Simulation summary

## conversion of surface-bound Al(CH$_3$)$_3$Cl and WOCl$_3$ into surface-bound Al(CH$_3$)$_2$Cl and WO(CH$_3$)Cl$_3$ on W(110)
RPBE//rev-vdW-DF2 results
remark: this method puts whole depositions too far uphill; a bond is so stretched that an adsorbate may be little more than its pieces
energy change of the surface reaction, each species adsorbed on its own: 0.91 eV